Relaxed structures from a DFT study of Ru substituting for Si at the coincidence interface of Si-terminated CoSi2(111) with Ta-terminated WC-type TaN(0001)

They can include metastable forms and reference structures, such as a clean host or a free molecule. Learned potentials proposed many of the starting structures, and made any amorphous part.

A periodic cell (Co35N36RuSi69Ta48), relaxed in r2SCAN with the first 45 atoms held:
189
Lattice="9.3964 3.255 0 -7.5171 6.51 0 -0.1639 0.9145 26.5371" pbc="T T T"
Si 1.687 0.742 0.128
Si -0.131 4.011 0.103
Si 3.576 4.045 0.129
Si 7.318 3.988 0.099
Si -3.946 4.058 0.101
Si -2.024 7.272 0.135
Si 1.707 7.274 0.096
N 1.868 2.199 21.622
N -0.972 2.737 21.575
N 6.531 3.838 21.599
N 3.727 4.382 21.619
N 0.939 4.903 21.608
N -1.88 5.462 21.583
N -4.708 6.033 21.604
N 5.61 6.568 21.572
N -2.832 8.194 21.626
N 2.803 7.103 21.67
N -0.011 7.632 21.677
N 1.852 9.805 21.669
Ta 0.573 3.221 23.025
Ta 5.259 4.99 23.018
Ta -3.072 6.56 23.031
Ta -2.212 3.837 23.082
Ta 8.086 4.396 23.073
Ta 2.438 5.461 23.113
Ta -0.325 5.97 23.085
Ta -5.94 7.055 23.11
Ta 4.397 7.661 23.074
Ta -1.253 8.77 23.114
Ta 3.425 2.756 23.169
Ta 1.547 8.18 23.328
Si 5.187 3.729 25.204
Si 1.699 3.808 25.207
Si 3.328 7.011 25.234
Si -0.369 7.232 25.238
Si -4.138 7.261 25.209
Si 1.672 10.322 25.232
Si -2.219 3.852 25.54
Co -0.35 2.758 25.626
Co -2.204 6.015 25.647
Co 5.301 6.028 25.629
Co -5.937 5.936 25.697
Co 1.456 6.027 25.702
Co -0.284 9.345 25.703
Co 3.421 2.764 26.134
Si -0.169 1.857 1.573
Si -5.801 5.113 1.584
Si -2.033 5.123 1.578
Si 1.707 5.126 1.586
Si 5.467 5.133 1.573
Si -0.157 8.383 1.587
Si 3.602 1.877 1.792
Co -3.914 4.041 2.342
Co -0.166 4.03 2.345
Co 7.35 4.047 2.343
Co 1.716 7.294 2.349
Co 1.686 0.766 2.375
Co 3.595 4.085 2.382
Co -2.005 7.278 2.387
Si -2.043 2.959 3.151
Si 1.71 2.96 3.151
Si 5.484 2.969 3.156
Si -3.916 6.203 3.15
Si -0.137 6.193 3.154
Si 3.602 6.245 3.167
Si 1.693 9.458 3.154
Si 1.727 0.805 4.678
Si -3.912 4.064 4.655
Si -0.156 4.056 4.663
Si 3.607 4.087 4.686
Si 7.363 4.068 4.661
Si -2.032 7.318 4.688
Si 1.724 7.322 4.668
Co -2.045 2.985 5.45
Co 1.736 2.977 5.439
Co 5.483 2.99 5.445
Co -3.913 6.228 5.436
Co -0.151 6.229 5.447
Co 1.732 9.494 5.442
Co 3.608 6.265 5.464
Si -0.158 1.911 6.184
Si 3.612 1.905 6.215
Si -2.019 5.147 6.234
Si 1.733 5.154 6.187
Si 5.478 5.162 6.229
Si -0.152 8.41 6.186
Si 3.606 8.421 6.26
Si -2.1 3.036 7.741
Si 1.74 3.008 7.72
Si 5.484 3.016 7.724
Si -0.142 6.244 7.732
Si -3.868 6.254 7.661
Si 3.622 6.286 7.741
Si 1.728 9.552 7.711
Co 3.646 1.904 8.549
Co -0.223 1.994 8.493
Co 1.751 5.159 8.489
Co -0.134 8.461 8.491
Co -2 5.161 8.58
Co 5.449 5.157 8.567
Co 3.649 8.468 8.594
Si 1.759 7.348 9.102
Si -5.855 7.404 9.085
Si -0.102 4.145 9.348
Si 3.593 4.08 9.321
Si 7.337 4.112 9.286
Si -1.895 7.388 9.287
Si -3.923 3.993 9.379
Ru -3.763 6.257 10.152
Si -0.177 1.974 10.711
Si 1.845 5.342 10.739
Si -0.151 8.533 10.749
Si 3.539 2.038 10.822
Si 5.442 5.193 10.847
Si -1.826 5.12 10.954
Co -5.926 7.269 11.263
Co 2.022 7.706 11.259
Co 7.235 4.094 11.714
Co 3.509 4.148 11.846
Co 0.097 4.329 11.862
Co -1.905 7.297 11.888
Co -3.664 3.955 11.976
Si 5.349 2.998 12.166
Si 3.643 6.401 12.174
Si 0.331 6.676 12.191
Si 1.717 2.739 12.262
Si -1.691 2.902 12.294
Si 1.707 9.683 12.275
Si -4.472 6.052 12.374
Ta 5.311 4.918 14.162
Ta 3.451 2.746 14.306
Ta 2.458 5.407 14.316
Ta -5.975 7.116 14.269
Ta 1.57 8.101 14.345
Ta -1.212 8.673 14.349
Ta 0.522 3.288 14.415
Ta 8.103 4.359 14.362
Ta -0.381 5.976 14.42
Ta -3.096 6.554 14.416
Ta 4.362 7.631 14.379
Ta -2.247 3.898 14.465
N 1.865 2.207 15.797
N 6.544 3.833 15.784
N 3.738 4.371 15.75
N -4.724 6.012 15.816
N 5.596 6.544 15.82
N 2.796 7.051 15.821
N 0 7.614 15.847
N -2.815 8.187 15.837
N 1.858 9.785 15.797
N -0.99 2.737 15.859
N 0.909 4.898 15.857
N -1.91 5.466 15.913
Ta 3.427 2.747 17.249
Ta 5.297 4.914 17.228
Ta 0.605 3.28 17.279
Ta -2.224 3.826 17.296
Ta 8.119 4.367 17.266
Ta 2.484 5.453 17.26
Ta -0.329 6.001 17.301
Ta -3.16 6.555 17.287
Ta -5.975 7.086 17.253
Ta 4.353 7.628 17.268
Ta 1.549 8.169 17.278
Ta -1.271 8.718 17.27
N 1.865 2.2 18.716
N -0.964 2.738 18.724
N 6.551 3.833 18.708
N 3.736 4.374 18.707
N 0.926 4.917 18.726
N -1.898 5.464 18.733
N -4.727 6.007 18.718
N 5.605 6.543 18.712
N 2.793 7.089 18.733
N -0.013 7.636 18.741
N -2.84 8.184 18.724
N 1.858 9.794 18.728
Ta 3.425 2.752 20.182
Ta 0.611 3.288 20.164
Ta -2.215 3.835 20.164
Ta 8.117 4.368 20.174
Ta 5.297 4.919 20.15
Ta 2.489 5.466 20.184
Ta -0.322 6.007 20.188
Ta -3.152 6.555 20.169
Ta -5.975 7.091 20.183
Ta 4.358 7.642 20.175
Ta 1.546 8.176 20.231
Ta -1.271 8.718 20.187

A periodic cell (Co35N36Si70Ta48), relaxed in r2SCAN with the first 45 atoms held:
189
Lattice="9.3964 3.255 0 -7.5171 6.51 0 -0.1639 0.9145 26.5371" pbc="T T T"
Si 1.687 0.742 0.128
Si -0.131 4.011 0.103
Si 3.576 4.045 0.129
Si 7.318 3.988 0.099
Si -3.946 4.058 0.101
Si -2.024 7.272 0.135
Si 1.707 7.274 0.096
N 1.868 2.199 21.622
N -0.972 2.737 21.575
N 6.531 3.838 21.599
N 3.727 4.382 21.619
N 0.939 4.903 21.608
N -1.88 5.462 21.583
N -4.708 6.033 21.604
N 5.61 6.568 21.572
N -2.832 8.194 21.626
N 2.803 7.103 21.67
N -0.011 7.632 21.677
N 1.852 9.805 21.669
Ta 0.573 3.221 23.025
Ta 5.259 4.99 23.018
Ta -3.072 6.56 23.031
Ta -2.212 3.837 23.082
Ta 8.086 4.396 23.073
Ta 2.438 5.461 23.113
Ta -0.325 5.97 23.085
Ta -5.94 7.055 23.11
Ta 4.397 7.661 23.074
Ta -1.253 8.77 23.114
Ta 3.425 2.756 23.169
Ta 1.547 8.18 23.328
Si 5.187 3.729 25.204
Si 1.699 3.808 25.207
Si 3.328 7.011 25.234
Si -0.369 7.232 25.238
Si -4.138 7.261 25.209
Si 1.672 10.322 25.232
Si -2.219 3.852 25.54
Co -0.35 2.758 25.626
Co -2.204 6.015 25.647
Co 5.301 6.028 25.629
Co -5.937 5.936 25.697
Co 1.456 6.027 25.702
Co -0.284 9.345 25.703
Co 3.421 2.764 26.134
Si -0.187 1.864 1.57
Si -5.823 5.112 1.581
Si -2.045 5.123 1.572
Si 1.69 5.129 1.584
Si 5.452 5.134 1.563
Si -0.171 8.391 1.585
Si 3.579 1.88 1.788
Co -3.93 4.038 2.33
Co 7.33 4.06 2.348
Co 1.66 0.769 2.364
Co -0.184 4.037 2.352
Co 3.578 4.087 2.376
Co -2.019 7.283 2.373
Co 1.69 7.296 2.353
Si 1.689 2.965 3.146
Si 5.464 2.972 3.146
Si -3.937 6.205 3.114
Si 3.578 6.247 3.149
Si -2.064 2.969 3.165
Si -0.164 6.201 3.175
Si 1.667 9.463 3.154
Si -3.956 4.07 4.63
Si 1.675 0.811 4.655
Si -0.191 4.066 4.665
Si 3.57 4.098 4.671
Si 7.319 4.091 4.667
Si -2.066 7.325 4.662
Si 1.663 7.323 4.669
Co 1.705 2.978 5.434
Co 5.441 2.986 5.43
Co -3.957 6.236 5.373
Co 3.565 6.276 5.439
Co 1.681 9.499 5.445
Co -2.095 3.026 5.483
Co -0.22 6.231 5.493
Si -0.205 1.924 6.149
Si 3.575 1.915 6.198
Si 1.69 5.166 6.165
Si 5.431 5.158 6.196
Si -0.207 8.417 6.206
Si 3.551 8.421 6.219
Si -2.08 5.168 6.273
Si -3.946 6.275 7.51
Si 1.7 3.039 7.695
Si 5.431 2.975 7.706
Si 3.558 6.296 7.707
Si 1.652 9.566 7.693
Si -2.188 3.085 7.779
Si -0.249 6.271 7.785
Co -0.289 2.057 8.452
Co 5.35 5.106 8.507
Co 1.687 5.191 8.462
Co -0.191 8.485 8.53
Co 3.606 1.826 8.593
Co 3.62 8.481 8.603
Co -2.206 5.263 8.793
Si 1.524 0.947 9.009
Si 1.702 7.385 9.09
Si 7.286 4.155 9.239
Si 3.506 4.028 9.274
Si -3.969 3.861 9.434
Si -0.157 4.189 9.359
Si -1.92 7.427 9.472
Si -4.139 6.173 9.84
Si -0.075 1.936 10.644
Si 1.922 5.468 10.668
Si 5.337 5.071 10.762
Si -0.097 8.624 10.796
Si 3.676 1.968 10.867
Si -1.801 5.141 11.123
Co -5.741 7.063 11.2
Co 2.053 7.753 11.259
Co 7.264 4.296 11.631
Co 3.421 4.107 11.822
Co 0.397 4.277 11.801
Co -1.865 7.331 11.927
Co -3.479 3.636 12.004
Si 5.395 3.066 12.229
Si 3.693 6.405 12.152
Si 0.38 6.683 12.185
Si 1.793 2.509 12.295
Si -4.038 5.893 12.281
Si 1.716 9.724 12.276
Si -1.336 2.987 12.367
Ta 5.308 4.906 14.212
Ta -5.919 7.099 14.239
Ta 3.472 2.755 14.339
Ta 2.466 5.402 14.317
Ta 1.58 8.104 14.339
Ta 0.545 3.277 14.404
Ta 8.133 4.356 14.377
Ta -0.368 5.964 14.398
Ta 4.385 7.624 14.353
Ta -1.204 8.682 14.39
Ta -2.26 3.872 14.477
Ta -3.067 6.572 14.462
N 1.879 2.193 15.794
N 6.556 3.833 15.806
N 3.741 4.376 15.782
N -4.703 6.007 15.818
N 5.602 6.539 15.828
N 2.814 7.052 15.811
N 0.013 7.605 15.849
N 1.876 9.782 15.787
N -0.972 2.74 15.864
N 0.92 4.894 15.853
N -1.904 5.459 15.917
N -2.803 8.195 15.865
Ta 5.306 4.915 17.244
Ta -5.964 7.083 17.25
Ta 3.434 2.747 17.264
Ta 0.614 3.278 17.28
Ta -2.211 3.824 17.305
Ta 8.132 4.366 17.27
Ta 2.493 5.453 17.262
Ta -0.32 5.997 17.299
Ta -3.149 6.552 17.301
Ta 4.362 7.628 17.265
Ta 1.56 8.166 17.275
Ta -1.258 8.716 17.285
N 1.87 2.197 18.718
N -0.956 2.737 18.727
N 6.56 3.833 18.715
N 3.74 4.375 18.713
N 0.931 4.915 18.726
N -1.889 5.463 18.738
N -4.722 6.005 18.72
N 5.61 6.544 18.716
N 2.799 7.088 18.732
N -0.004 7.633 18.743
N -2.833 8.184 18.733
N 1.866 9.792 18.728
Ta 3.428 2.752 20.187
Ta 0.614 3.287 20.166
Ta -2.211 3.834 20.167
Ta 8.122 4.367 20.176
Ta 5.301 4.919 20.155
Ta 2.491 5.466 20.186
Ta -0.318 6.006 20.19
Ta -3.148 6.554 20.173
Ta -5.972 7.09 20.183
Ta 4.361 7.641 20.176
Ta 1.55 8.176 20.231
Ta -1.267 8.717 20.192

A periodic cell (Co35N36RuSi69Ta48), relaxed in r2SCAN with the first 45 atoms held:
189
Lattice="9.3964 3.255 0 -7.5171 6.51 0 -0.1639 0.9145 26.5371" pbc="T T T"
Si 1.687 0.742 0.128
Si -0.131 4.011 0.103
Si 3.576 4.045 0.129
Si 7.318 3.988 0.099
Si -3.946 4.058 0.101
Si -2.024 7.272 0.135
Si 1.707 7.274 0.096
N 1.868 2.199 21.622
N -0.972 2.737 21.575
N 6.531 3.838 21.599
N 3.727 4.382 21.619
N 0.939 4.903 21.608
N -1.88 5.462 21.583
N -4.708 6.033 21.604
N 5.61 6.568 21.572
N -2.832 8.194 21.626
N 2.803 7.103 21.67
N -0.011 7.632 21.677
N 1.852 9.805 21.669
Ta 0.573 3.221 23.025
Ta 5.259 4.99 23.018
Ta -3.072 6.56 23.031
Ta -2.212 3.837 23.082
Ta 8.086 4.396 23.073
Ta 2.438 5.461 23.113
Ta -0.325 5.97 23.085
Ta -5.94 7.055 23.11
Ta 4.397 7.661 23.074
Ta -1.253 8.77 23.114
Ta 3.425 2.756 23.169
Ta 1.547 8.18 23.328
Si 5.187 3.729 25.204
Si 1.699 3.808 25.207
Si 3.328 7.011 25.234
Si -0.369 7.232 25.238
Si -4.138 7.261 25.209
Si 1.672 10.322 25.232
Si -2.219 3.852 25.54
Co -0.35 2.758 25.626
Co -2.204 6.015 25.647
Co 5.301 6.028 25.629
Co -5.937 5.936 25.697
Co 1.456 6.027 25.702
Co -0.284 9.345 25.703
Co 3.421 2.764 26.134
Si -0.173 1.841 1.574
Si -5.806 5.096 1.587
Si -2.036 5.105 1.583
Si 1.703 5.105 1.589
Si 5.463 5.116 1.576
Si -0.161 8.365 1.586
Si 3.596 1.849 1.793
Co 7.342 4.03 2.34
Co 1.711 7.269 2.35
Co 1.681 0.745 2.38
Co -3.92 4.023 2.35
Co -0.169 4.007 2.352
Co 3.591 4.058 2.386
Co -2.007 7.255 2.392
Si 1.686 9.433 3.137
Si -2.049 2.935 3.16
Si 1.707 2.934 3.168
Si 5.481 2.942 3.161
Si -3.921 6.181 3.168
Si -0.141 6.167 3.167
Si 3.595 6.216 3.161
Si -3.924 4.02 4.676
Si -0.161 4.012 4.675
Si 3.593 4.02 4.696
Si 7.344 4.034 4.656
Si -5.795 7.27 4.685
Si -2.035 7.269 4.7
Si 1.71 7.266 4.668
Co 5.482 2.94 5.449
Co 1.705 9.447 5.407
Co -2.048 2.946 5.464
Co 1.717 2.924 5.462
Co -3.914 6.188 5.464
Co -0.158 6.171 5.465
Co 3.589 6.188 5.455
Si -0.173 1.864 6.223
Si 3.61 1.852 6.226
Si 1.719 5.096 6.242
Si 5.472 5.112 6.229
Si -0.171 8.345 6.215
Si 3.606 8.353 6.204
Si -2.036 5.103 6.259
Si 1.736 9.452 7.608
Si 1.726 2.931 7.746
Si 5.514 2.941 7.735
Si -2.048 2.956 7.762
Si -3.873 6.199 7.755
Si -0.164 6.179 7.761
Si 3.583 6.184 7.752
Co 3.667 1.879 8.549
Co 5.456 5.117 8.547
Co -0.15 8.334 8.487
Co 3.627 8.351 8.511
Co -0.194 1.874 8.556
Co -2.034 5.119 8.608
Co 1.719 5.066 8.573
Si -5.725 7.319 9.123
Si -3.874 4.009 9.334
Si 7.23 3.978 9.334
Si 1.694 7.161 9.332
Si 3.599 4.024 9.353
Si -0.167 4.058 9.364
Si -1.974 7.304 9.407
Ru 1.715 9.415 10.003
Si 3.641 1.845 10.813
Si -0.124 2.024 10.822
Si 5.534 5.087 10.817
Si 3.81 8.305 10.773
Si 1.754 5.142 10.863
Si -2 5.189 10.879
Co -5.797 7.329 11.345
Co 2.011 7.334 11.739
Co 3.6 4.04 11.774
Co 7.346 3.967 11.765
Co -3.728 3.942 11.853
Co -0.119 4.297 11.934
Si -0.034 6.715 12.028
Co -2.177 7.207 12.049
Si 5.433 2.917 12.123
Si 1.745 2.86 12.245
Si 3.767 6.177 12.165
Si -1.866 2.779 12.264
Si -4.179 6.186 12.299
Si 1.843 9.585 12.37
Ta 5.323 4.936 14.142
Ta 3.462 2.776 14.285
Ta 2.432 5.43 14.269
Ta -5.95 7.133 14.296
Ta 4.358 7.676 14.304
Ta 0.542 3.307 14.423
Ta -2.224 3.905 14.416
Ta 8.128 4.369 14.358
Ta -0.391 5.975 14.412
Ta 1.539 8.11 14.367
Ta -1.197 8.679 14.357
Ta -3.107 6.579 14.487
N 3.744 4.385 15.729
N 1.874 2.226 15.8
N 6.557 3.846 15.775
N -4.726 6.016 15.823
N 5.589 6.563 15.775
N 2.796 7.07 15.802
N -2.815 8.204 15.843
N 1.868 9.799 15.806
N -0.991 2.752 15.85
N 0.912 4.913 15.853
N -1.899 5.479 15.912
N -0.012 7.622 15.863
Ta 3.431 2.761 17.247
Ta 5.299 4.928 17.211
Ta 2.489 5.464 17.246
Ta 4.355 7.635 17.249
Ta 0.609 3.292 17.278
Ta -2.223 3.836 17.282
Ta 8.121 4.38 17.262
Ta -0.326 6.009 17.301
Ta -3.157 6.562 17.301
Ta -5.973 7.096 17.258
Ta 1.552 8.178 17.28
Ta -1.268 8.731 17.272
N 1.867 2.208 18.716
N -0.965 2.747 18.72
N 6.552 3.843 18.704
N 3.738 4.384 18.7
N 0.931 4.924 18.723
N -1.895 5.467 18.734
N -4.727 6.01 18.718
N 5.606 6.55 18.701
N 2.797 7.094 18.726
N -0.012 7.642 18.742
N -2.837 8.194 18.727
N 1.859 9.802 18.729
Ta 5.298 4.924 20.145
Ta 3.426 2.757 20.181
Ta 0.612 3.292 20.163
Ta -2.215 3.838 20.16
Ta 8.118 4.373 20.172
Ta 2.49 5.47 20.18
Ta -0.321 6.01 20.188
Ta -3.151 6.559 20.17
Ta -5.974 7.094 20.184
Ta 4.359 7.644 20.17
Ta 1.548 8.18 20.23
Ta -1.27 8.722 20.188

A periodic cell (Co35N36RuSi69Ta48), relaxed in r2SCAN with the first 45 atoms held:
189
Lattice="9.3964 3.255 0 -7.5171 6.51 0 -0.1639 0.9145 26.5371" pbc="T T T"
Si 1.687 0.742 0.128
Si -0.131 4.011 0.103
Si 3.576 4.045 0.129
Si 7.318 3.988 0.099
Si -3.946 4.058 0.101
Si -2.024 7.272 0.135
Si 1.707 7.274 0.096
N 1.868 2.199 21.622
N -0.972 2.737 21.575
N 6.531 3.838 21.599
N 3.727 4.382 21.619
N 0.939 4.903 21.608
N -1.88 5.462 21.583
N -4.708 6.033 21.604
N 5.61 6.568 21.572
N -2.832 8.194 21.626
N 2.803 7.103 21.67
N -0.011 7.632 21.677
N 1.852 9.805 21.669
Ta 0.573 3.221 23.025
Ta 5.259 4.99 23.018
Ta -3.072 6.56 23.031
Ta -2.212 3.837 23.082
Ta 8.086 4.396 23.073
Ta 2.438 5.461 23.113
Ta -0.325 5.97 23.085
Ta -5.94 7.055 23.11
Ta 4.397 7.661 23.074
Ta -1.253 8.77 23.114
Ta 3.425 2.756 23.169
Ta 1.547 8.18 23.328
Si 5.187 3.729 25.204
Si 1.699 3.808 25.207
Si 3.328 7.011 25.234
Si -0.369 7.232 25.238
Si -4.138 7.261 25.209
Si 1.672 10.322 25.232
Si -2.219 3.852 25.54
Co -0.35 2.758 25.626
Co -2.204 6.015 25.647
Co 5.301 6.028 25.629
Co -5.937 5.936 25.697
Co 1.456 6.027 25.702
Co -0.284 9.345 25.703
Co 3.421 2.764 26.134
Si -0.184 1.834 1.575
Si -5.817 5.09 1.586
Si -2.048 5.1 1.582
Si 1.692 5.102 1.589
Si 5.454 5.108 1.576
Si -0.171 8.36 1.59
Si 3.576 1.839 1.792
Co -3.931 4.013 2.346
Co -0.182 4.002 2.349
Co 7.333 4.021 2.346
Co 1.662 0.733 2.382
Co 3.577 4.05 2.381
Co -2.024 7.25 2.387
Co 1.699 7.268 2.353
Si -2.061 2.927 3.158
Si 1.689 2.924 3.16
Si 5.465 2.935 3.155
Si -3.937 6.171 3.16
Si -0.158 6.16 3.161
Si 3.581 6.208 3.154
Si 1.67 9.425 3.168
Si -3.947 4.008 4.668
Si -0.191 3.998 4.671
Si 3.567 4.003 4.69
Si 7.328 4.012 4.669
Si -5.834 7.25 4.687
Si -2.061 7.259 4.694
Si 1.684 7.258 4.675
Co 1.687 2.907 5.447
Co 5.454 2.924 5.441
Co -3.941 6.177 5.447
Co 3.566 6.173 5.441
Co -2.074 2.926 5.459
Co -0.189 6.162 5.455
Co 1.677 9.425 5.461
Si -0.198 1.832 6.218
Si 3.575 1.836 6.217
Si -2.07 5.088 6.242
Si 1.69 5.078 6.212
Si 5.444 5.09 6.225
Si -0.198 8.336 6.224
Si 3.571 8.341 6.19
Si 1.673 2.893 7.732
Si 5.454 2.928 7.724
Si 3.551 6.146 7.731
Si -3.931 6.181 7.733
Si -0.203 6.154 7.748
Si 1.673 9.416 7.749
Si -2.101 2.928 7.754
Co -0.237 1.837 8.546
Co 3.594 1.856 8.532
Co 1.673 5.043 8.52
Co 5.418 5.081 8.55
Co -0.217 8.326 8.539
Co 3.595 8.323 8.486
Co -2.08 5.089 8.582
Si 1.699 7.229 9.199
Si -5.821 7.257 9.15
Si -3.939 3.985 9.322
Si -0.213 4.007 9.34
Si 3.545 4.001 9.329
Si 7.287 3.987 9.287
Si -2.093 7.25 9.337
Si 3.609 8.308 10.732
Si 3.526 1.815 10.782
Si -0.254 1.862 10.793
Si -2.105 5.092 10.844
Si 1.67 5.051 10.775
Si 5.409 5.07 10.809
Si -0.239 8.334 10.781
Co -5.888 7.251 11.397
Co 1.728 7.242 11.472
Co 7.2 3.908 11.722
Co -3.892 3.941 11.785
Co -0.231 4.052 11.802
Co 3.493 4.051 11.794
Co -2.149 7.214 11.872
Si -0.124 6.277 12.037
Si -2.051 2.763 12.197
Si 1.682 2.807 12.237
Si 5.272 2.912 12.168
Si -4.163 6.138 12.249
Si 3.585 6.229 12.167
Ru 1.696 9.418 12.273
Ta 5.333 4.935 14.139
Ta 3.447 2.786 14.301
Ta 8.121 4.386 14.324
Ta 2.468 5.444 14.338
Ta -5.946 7.128 14.269
Ta 4.39 7.661 14.318
Ta -1.177 8.694 14.342
Ta 0.544 3.324 14.425
Ta -2.215 3.901 14.398
Ta -0.371 5.973 14.436
Ta 1.559 8.127 14.373
Ta -3.094 6.591 14.451
N 1.869 2.226 15.795
N 6.567 3.852 15.77
N 3.75 4.385 15.758
N -4.716 6.026 15.811
N 5.603 6.564 15.779
N 2.82 7.071 15.824
N -2.81 8.209 15.836
N 1.872 9.805 15.79
N -0.978 2.757 15.856
N 0.92 4.918 15.88
N -1.908 5.48 15.905
N -0.001 7.632 15.871
Ta 3.436 2.761 17.25
Ta 5.308 4.928 17.216
Ta -5.968 7.099 17.25
Ta 0.612 3.295 17.283
Ta -2.217 3.838 17.278
Ta 8.127 4.383 17.256
Ta 2.496 5.467 17.264
Ta -0.324 6.014 17.308
Ta -3.153 6.566 17.29
Ta 4.364 7.639 17.253
Ta 1.558 8.181 17.283
Ta -1.264 8.733 17.268
N 1.87 2.209 18.716
N -0.961 2.748 18.719
N 6.557 3.844 18.703
N 3.744 4.384 18.705
N 0.932 4.927 18.73
N -1.894 5.469 18.732
N -4.722 6.014 18.716
N 5.612 6.552 18.702
N 2.802 7.098 18.732
N -0.009 7.646 18.743
N -2.833 8.195 18.725
N 1.864 9.806 18.726
Ta 5.301 4.925 20.146
Ta 3.428 2.758 20.182
Ta 0.613 3.292 20.164
Ta -2.212 3.839 20.16
Ta 8.12 4.373 20.17
Ta 2.492 5.471 20.185
Ta -0.32 6.012 20.19
Ta -3.149 6.56 20.168
Ta -5.972 7.095 20.182
Ta 4.362 7.646 20.171
Ta 1.55 8.181 20.231
Ta -1.269 8.723 20.187

A slab (Co35N36RuSi69Ta48), relaxed in r2SCAN with the first 45 atoms held:
189
Lattice="9.3964 3.255 0 -7.5171 6.51 0 0 0 37.41" pbc="T T F"
N -0.974 2.744 13.722
N -3.788 3.32 13.722
N 6.529 3.841 13.749
N 0.934 4.908 13.749
N -1.882 5.469 13.722
N -4.71 6.039 13.749
N -0.03 0.044 13.817
N 4.682 1.687 13.768
N 1.865 2.205 13.768
N 3.722 4.386 13.768
N 2.799 7.108 13.817
N -0.016 7.635 13.817
Ta -1.312 1.146 15.223
Ta 0.571 3.227 15.17
Ta -2.215 3.844 15.227
Ta -5.002 4.412 15.223
Ta 5.255 4.995 15.17
Ta -0.329 5.974 15.223
Ta -3.073 6.565 15.17
Ta 1.574 0.55 15.258
Ta 6.261 2.263 15.258
Ta 3.423 2.759 15.314
Ta 2.434 5.465 15.258
Ta 1.544 8.184 15.473
Si -0.207 0.553 17.38
Si 5.188 3.728 17.352
Si 1.702 3.803 17.352
Si 3.328 7.006 17.38
Si -0.368 7.228 17.38
Si -4.138 7.257 17.352
Si -2.215 3.844 17.686
Co -0.345 2.753 17.779
Co 7.234 2.831 17.846
Co -5.937 5.933 17.846
Co -2.204 6.009 17.779
Co 1.456 6.023 17.846
Co 5.302 6.026 17.779
Co 3.423 2.759 18.279
Si 1.526 1.652 18.813
Si -0.294 4.922 18.784
Si 7.155 4.897 18.784
Si -4.108 4.968 18.784
Si 3.413 4.956 18.813
Si -2.187 8.18 18.813
Si 1.544 8.184 18.778
Ta 1.543 0.589 6.506
Ta -1.275 1.131 6.505
Ta 6.243 2.217 6.506
Ta 3.423 2.76 6.504
Ta 0.604 3.302 6.502
Ta -2.215 3.845 6.5
Ta -5.035 4.388 6.505
Ta 5.302 4.929 6.502
Ta 2.483 5.473 6.506
Ta -0.335 6.016 6.505
Ta -3.155 6.558 6.502
Ta 1.544 8.185 6.511
N -0.022 0.045 7.984
N 4.677 1.676 7.98
N 1.858 2.216 7.98
N -0.962 2.758 7.977
N -3.782 3.303 7.977
N 6.555 3.844 7.98
N 3.735 4.387 7.98
N 0.918 4.93 7.98
N -1.901 5.473 7.977
N -4.721 6.015 7.98
N 2.795 7.101 7.984
N -0.02 7.643 7.984
Ta 1.543 0.589 9.412
Ta -1.275 1.13 9.409
Ta 6.243 2.216 9.412
Ta 3.423 2.759 9.409
Ta 0.605 3.301 9.405
Ta -2.215 3.844 9.401
Ta -5.036 4.388 9.409
Ta 5.301 4.929 9.405
Ta 2.483 5.473 9.412
Ta -0.334 6.016 9.409
Ta -3.154 6.558 9.405
Ta 1.544 8.184 9.424
N -0.024 0.041 10.88
N 4.678 1.679 10.866
N 1.86 2.213 10.866
N -0.964 2.755 10.858
N -3.784 3.306 10.857
N 6.554 3.842 10.863
N 3.732 4.386 10.866
N 0.92 4.93 10.862
N -1.897 5.473 10.857
N -4.722 6.017 10.863
N 2.793 7.104 10.88
N -0.017 7.643 10.88
Ta 1.541 0.589 12.331
Ta -1.28 1.123 12.32
Ta 6.244 2.214 12.331
Ta 3.423 2.759 12.331
Ta 0.607 3.297 12.304
Ta -2.215 3.844 12.299
Ta -5.039 4.396 12.32
Ta 5.297 4.929 12.304
Ta 2.485 5.475 12.331
Ta -0.325 6.014 12.321
Ta -3.152 6.562 12.304
Ta 1.544 8.184 12.376
Si -0.339 2.747 20.258
Si 7.189 2.761 20.269
Si -5.972 6.007 20.269
Si -2.201 6.015 20.258
Si 1.54 6.017 20.269
Si 5.296 6.023 20.258
Si 3.425 2.758 20.473
Co -4.087 4.934 21.029
Co -0.333 4.92 21.03
Co 7.174 4.931 21.029
Co 1.545 8.184 21.037
Co 1.508 1.653 21.072
Co 3.425 4.97 21.072
Co -2.178 8.162 21.071
Si -0.365 0.576 21.847
Si -2.215 3.843 21.809
Si -0.31 7.079 21.847
Si 3.428 7.129 21.846
Si 1.539 3.846 21.85
Si 5.308 3.846 21.851
Si -4.093 7.091 21.85
Si -4.09 4.936 23.348
Si -0.324 4.925 23.348
Si 7.179 4.923 23.348
Si 1.547 1.669 23.379
Si 3.426 4.931 23.379
Si -2.206 8.183 23.378
Si 1.549 8.183 23.361
Co -0.342 0.589 24.139
Co -2.211 3.842 24.091
Co 1.551 3.84 24.147
Co 5.304 3.84 24.146
Co -4.088 7.101 24.147
Co -0.326 7.087 24.138
Co 3.434 7.107 24.139
Si 7.181 2.747 24.895
Si -0.326 2.755 24.893
Si 3.428 2.757 24.917
Si -5.975 6.022 24.896
Si -2.21 6.017 24.893
Si 1.558 6.013 24.896
Si 5.301 6.008 24.894
Si -2.208 3.841 26.326
Si -0.35 0.594 26.434
Si 1.561 3.823 26.441
Si 5.291 3.841 26.44
Si -4.076 7.112 26.44
Si -0.323 7.071 26.434
Si 3.45 7.113 26.434
Co 7.166 2.702 27.202
Co -0.355 2.773 27.211
Co 3.431 2.755 27.243
Co -2.209 5.978 27.211
Co 1.611 6.015 27.203
Co 5.338 6.024 27.212
Co -5.998 6.059 27.204
Si 7.186 4.8 27.909
Si -4.19 4.99 27.909
Si -0.218 4.984 27.909
Si 1.536 1.694 28.007
Si 3.46 4.926 28.009
Si -2.219 8.154 28.007
Si 1.552 8.18 27.96
Ru -2.207 3.839 28.801
Si 7.176 2.746 29.519
Si 3.432 2.755 29.543
Si -5.964 6.025 29.52
Si 1.566 6.002 29.52
Si -0.25 2.711 29.564
Si 5.233 5.965 29.564
Si -2.208 6.1 29.562
Co -4.107 4.94 30.224
Co -0.302 4.936 30.222
Co 7.188 4.896 30.221
Co 1.553 8.179 30.238
Co 1.542 1.688 30.345
Co 3.453 4.924 30.349
Co -2.217 8.161 30.348
Si -0.337 0.526 30.903
Si -0.271 7.115 30.902
Si 3.386 7.135 30.905
Si 5.33 3.789 30.953
Si 1.585 3.882 30.952
Si -4.14 7.104 30.953
